| Compound | Space group | Functional | ρ(300 K) for 8 nm × 8 nm wire from r2SCAN [μΩ cm] |
|---|---|---|---|
| Pd2Ag11Zn7 | P4/mmm, No. 123 | r²SCAN | 19.5 |
| lanthanum disilicide (LaSi2) | P6/mmm, No. 191 | r²SCAN | 33.0 |
| TbNiAl2 | Cmcm | r²SCAN | 23.4 |
| Sc3Zn2Al6Ge | Pmmm, No. 47 | r²SCAN | 28.4 |